Simulation summary

gas-phase dissociative ionization e⁻ + PO(OMe) → P(OMe) + O⁺ + 2 e⁻
functional: PBE0-D3(BJ)//ωB97X-D3(BJ)
remark: not checked against measurements
thermodynamic threshold energy at 0 K: 20.70 eV

SiGe in F-43m, recoiling Si atom, bonded to 4 Ge, 144-atom cell at 0 K, kicked along [0.27 -0.77 1], 48° from pointing at a bonded neighbour, on a line that passes 1.0 Å from the Si atom 3.8 Å ahead, one trajectory after a recoil of 11.9 eV
functional: r²SCAN molecular dynamics
number of surviving Ge vacancies: 0.00
number of surviving Si vacancies: 1
number of displaced atoms remaining (interstitial, off-site or antisite): 1
N_repl (same-species replacements): 0.00
final PKA displacement: 4.7 Å

indium gallium oxide (amorphous, 1 In per 1 Ga), O atom (bonded to 1 In and 2 Ga; 3.74 Å from the defect) at interstitial H (charge +1; as a hydroxyl; nearest metals Ga at 2.4 Å, In at 2.6 Å, In at 2.6 Å, In at 2.9 Å and In at 3.2 Å)
functional: HSE06 on r²SCAN geometries
remark: such values missed their lab check; a learned potential made the glass
¹⁷O C_Q: 3.58 MHz

R3m-phase InGaZnO4 doped on the Ga site at Al/(Al + Ga) = 25 at.% (3.1×10²¹ Al atoms/cm³), crystal with Ga and Zn in separate layers, periodic array of neutral dopants, at the undoped r2SCAN lattice, no spin-orbit coupling
functional: HSE06 on r²SCAN geometries
remark: this method missed its lab check
calculated Δ(E_C − E_V) on doping for the host-like band edges: 0.125 eV

substitutional N at the O site in a-InGaZnO with In:Ga:Zn = 2:1:2, Fermi level at the conduction band minimum, against ½N2 and ½O2
functional: r²SCAN
remark: a learned potential made the glass; not checked against measurements, and a related check on crystals missed; a single hole may be bound too weakly
formation energy spread (1σ) over sites at charge 0: 0.14 eV

α-cristobalite SiO2(101) with 4.9 single Si-OH groups per nm², reaction O-H* + NiCp2 → O-Ni(C5H5)* + CpH (first ligand exchange), 1.63 nm² cell
functional: r²SCAN+rVV10
product-state bond length of the newly formed Ni–O bond: 1.79 Å

the gas-phase dissociation InMe(NHtBu)⁺ → InMe⁺ + NHtBu
functional: ωB97M-V//ωB97X-D3(BJ)
remark: not checked against measurements
ΔE of dissociation at 0 K: 2.95 eV

the gas-phase dissociation TeO(OH)2⁺ → Te(OH)2⁺ + O
functional: ωB97M-V//ωB97X-D3(BJ)
remark: not checked against measurements
ΔE of dissociation at 0 K: 2.42 eV